DFT results

According to GGA-PBE, MgZn3Te4 [Pmm2] has an average volume per atom of 31 Å3/atom.